First-principles data

| crystal | case | method | remark | result |
|---|---|---|---|---|
| amorphous HfO2 with 6.7×10¹⁴ OH/cm² | reaction O-H* + Hf(NMe2)4 → O-Hf(NMe2)3* + HNMe2 (Hf(NMe2)4 = tetrakis(dimethylamido)hafnium) at a full inhibitor layer of (3-aminopropyl)triethoxysilane (bound by APTES + H* → SiC7H18NO2* + C2H6O; 1.7 per nm²), simulation cell cross-section 1.19 nm² | HSE06-D3(BJ)//r2SCAN+rVV10 | not checked against measurements; from a constrained structure, not a true saddle; one patch of a glass that a learned potential made; the true top may be higher | transition-state energy relative to the separated reactants 0.80 eV; Ea from the adsorbed state 1.76 eV |
| Ru(0001)-(1×1)-H with H in fcc sites | reaction Hf(NMe2)4 → C8H23HfN4* + H* (by C-H scission; Hf(NMe2)4 = tetrakis(dimethylamido)hafnium), simulation cell cross-section 1.01 nm² | RPBE//r2SCAN+rVV10 | not checked against measurements | ΔE_rxn (separated reactants → adsorbed products) 2.00 eV |
| clean copper (111) surface | HfCl4 adsorbed on a full inhibitor layer of phenol (bound by phenol → C6H5O* + ½ H2; 4.7 per nm²), less one molecule per cell,, simulation cell cross-section 1.48 nm² | r2SCAN+rVV10 | the inhibitors move aside, over an unknown barrier | minimum Cl(molecule)–Cu(surface) distance 2.52 Å; minimum Hf(molecule)–Cu(surface) distance 2.72 Å; h(Hf) of the precursor above the uppermost heavy atom of the unperturbed layer -3.0 Å; q_Bader of the adsorbed molecule -0.14 e |
| amorphous SiO2 with 4.1×10¹⁴ OH/cm² | MoCl5 adsorbed on a full inhibitor layer of (dimethylamino)dimethyl(3,3,3-trifluoropropyl)silane (bound by SiMe2(C2H4CF3)(NMe2) + H* → SiC5H10F3* + C2H7N; 2.1 per nm²), 1.45 nm² surface unit cell, gas-phase pressure of 10 Pa | transition-state theory on r2SCAN+rVV10 | not checked against measurements; one patch of a glass that a learned potential made; the slab has a lower form; with estimated vibrations | log10(θ) at adsorption-desorption equilibrium for the intact molecule, 400 °C, reactions ignored -8.8 |